Calculated properties

Compound	Functional	Remark	Log10 of the rate constant in cm³ molecule⁻¹ s⁻¹ (100 °C, high-pressure limit)	Log10 of the rate constant in cm³ molecule⁻¹ s⁻¹ (200 °C, high-pressure limit)	Log10 of the rate constant in cm³ molecule⁻¹ s⁻¹ (300 °C, high-pressure limit)	Log10 of the rate constant in cm³ molecule⁻¹ s⁻¹ (400 °C, high-pressure limit)
gas-phase formation of WHCl$_{5}$ and GeH$_{3}$Cl from WCl$_{6}$ and GeH$_{4}$ via ligand exchange	transition-state theory with Eckart tunneling on ωB97M-V//ωB97X-D3(BJ)	not checked against measurements; part of the path wasn't followed, so the barrier may be higher	-25.9	-23.0	-21.1	-19.8